Compound  Space group  Theory  Result
tetragonal Sr2ScO3I  P4/nmm  r²SCAN+rVV10  quadrupole coupling size (I) 97.6 MHz; highest NQR line (I) 29.3 MHz
trigonal RbNaCeF6  P-31c  DFT-r2SCAN  quadrupole coupling size (Na) 0.703 MHz; highest NQR line (Na) 0.352 MHz; field gradient Vzz (Ce) 10.2 ×10²¹ V/m²; field gradient's asymmetry (Ce) 0.00; field gradient Vzz (F) 2.22 ×10²¹ V/m²; field gradient's asymmetry (F) 0.18
cubic Mg3TiIr2  Fd-3m  DFT-r2SCAN  quadrupole coupling size (Ti) 19.7 MHz; highest NQR line (Ti) 4.22 MHz
orthorhombic ScZrNiCu  Amm2  DFT-r2SCAN  quadrupole coupling size (Zr) 6.29 MHz; highest NQR line (Zr) 1.69 MHz; field gradient Vzz (Ni) 4.07 ×10²¹ V/m²; field gradient's asymmetry (Ni) 0.59; quadrupole coupling size (Ni) 15.9 MHz; highest NQR line (Ni) 8.42 MHz
trigonal La2Au4ZnBi  P-3m1  DFT-r2SCAN  quadrupole coupling size (Zn) 28.2 MHz; highest NQR line (Zn) 8.47 MHz; field gradient Vzz (Bi) -26.4 ×10²¹ V/m²; field gradient's asymmetry (Bi) 0.00; quadrupole coupling size (Bi) 270 MHz; highest NQR line (Bi) 45.0 MHz
orthorhombic SrGa2B2O7  Cmcm  DFT-r2SCAN  quadrupole coupling size (Ga) 14.4 MHz; highest NQR line (Ga) 7.53 MHz; field gradient Vzz (B) 2.55 ×10²¹ V/m²; field gradient's asymmetry (B) 0.33; quadrupole coupling size (B) 2.51 MHz; highest NQR line (B) 1.28 MHz
monoclinic LaZrFe2Ge2C  Cm  DFT-r2SCAN  quadrupole coupling size (Zr) 18.9 MHz; highest NQR line (Zr) 5.25 MHz; field gradient Vzz (C) -1.15 ×10²¹ V/m²; field gradient's asymmetry (C) 0.75
BaPt2ZnSn  I-4m2  DFT-r2SCAN  quadrupole coupling size (Zn) 6.15 MHz; highest NQR line (Zn) 1.85 MHz; field gradient Vzz (Sn) -8.08 ×10²¹ V/m²; field gradient's asymmetry (Sn) 0.00
orthorhombic CuInTiS3  Cmcm  DFT-r2SCAN  quadrupole coupling size (In) 47.1 MHz; highest NQR line (In) 7.85 MHz; field gradient Vzz (Ti) 2.17 ×10²¹ V/m²; field gradient's asymmetry (Ti) 0.71; quadrupole coupling size (Ti) 13.0 MHz; highest NQR line (Ti) 2.63 MHz
tetragonal Ba2SrB18  P4/mmm  DFT-r2SCAN  quadrupole coupling size (Sr) 0.302 MHz; highest NQR line (Sr) 0.050 MHz
monoclinic Mg2Cu3Ge2  C2/m  DFT-r2SCAN  quadrupole coupling size (Ge) 28.7 MHz; highest NQR line (Ge) 4.68 MHz
tetragonal RuIrGa2  P4/mmm  DFT-r2SCAN  quadrupole coupling size (Ga) 0.864 MHz; highest NQR line (Ga) 0.432 MHz
LaMnGe3  P63/mmc  DFT-r2SCAN  quadrupole coupling size (Mn) 11.7 MHz; highest NQR line (Mn) 3.50 MHz; field gradient Vzz (Ge) -2.14 ×10²¹ V/m²; field gradient's asymmetry (Ge) 0.95; quadrupole coupling size (Ge) 10.1 MHz; highest NQR line (Ge) 1.56 MHz
cubic Y3Ag3Bi4  I-43d  r²SCAN+rVV10  quadrupole coupling size (Bi) 329 MHz; highest NQR line (Bi) 54.8 MHz
CuIn2Se4  C2/m  r²SCAN+rVV10  quadrupole coupling size (In) 189 MHz; highest NQR line (In) 31.4 MHz
triclinic C24H20Cl2O2  P-1  r²SCAN+rVV10  quadrupole coupling size (Cl) 68.5 MHz; highest NQR line (Cl) 34.4 MHz
tetragonal Ca2NbPt3Ge4  P-4m2  DFT-r2SCAN  quadrupole coupling size (Nb) 13.1 MHz; highest NQR line (Nb) 2.18 MHz
tetragonal Ta4NiRh  I422  DFT-r2SCAN  quadrupole coupling size (Ni) 5.01 MHz; highest NQR line (Ni) 2.50 MHz; field gradient Vzz (Rh) -1.56 ×10²¹ V/m²; field gradient's asymmetry (Rh) 0.00
Rh2CuAl4  P4/mmm  DFT-r2SCAN  quadrupole coupling size (Al) 3.58 MHz; highest NQR line (Al) 1.00 MHz
Sc2NbCu  P4/mmm  DFT-r2SCAN  quadrupole coupling size (Nb) 10.4 MHz; highest NQR line (Nb) 1.74 MHz; field gradient Vzz (Cu) -0.57 ×10²¹ V/m²; field gradient's asymmetry (Cu) 0.00; quadrupole coupling size (Cu) 3.01 MHz; highest NQR line (Cu) 1.51 MHz
tetragonal ScZrTiIn  P4/nmm  DFT-r2SCAN  quadrupole coupling size (Zr) 10.1 MHz; highest NQR line (Zr) 3.01 MHz; field gradient Vzz (Ti) 0.56 ×10²¹ V/m²; field gradient's asymmetry (Ti) 0.31; quadrupole coupling size (Ti) 3.35 MHz; highest NQR line (Ti) 0.710 MHz
rhombohedral AcScGa2O6  R-3  DFT-r2SCAN  quadrupole coupling size (O) 2.43 MHz; highest NQR line (O) 0.647 MHz
orthorhombic NbVMn2  Pmma  DFT-r2SCAN  quadrupole coupling size (V) 0.503 MHz; highest NQR line (V) 0.108 MHz
monoclinic KSH  P21/m  DFT-r2SCAN  quadrupole coupling size (H) 0.158 MHz; highest NQR line (H) 0.118 MHz; field gradient Vzz (S) 19.5 ×10²¹ V/m²; field gradient's asymmetry (S) 0.00; quadrupole coupling size (S) 32.7 MHz; highest NQR line (S) 16.3 MHz